DFT results

Formula, System, Theory, Remark, "E(0/-1) − E_V, with E_V of Al0.25Ga0.75N [eV]"
interstitial H near the interface of Si3N4 on the polar faces of Al0.25Ga0.75N, "5.8 Å into the Al0.25Ga0.75N from interface 2, the N face, (000-1), of Al0.25Ga0.75N against Si3N4, bonded to 1 N at charge +1, bonded to 3 Al at charge -1", HISS, "one site in one model; a metastable level in HSE06; the H stays a proton, with its electrons on the stack's own atoms; its depth differs with its charge; the same calculation in HSE06 missed its lab check", 2.29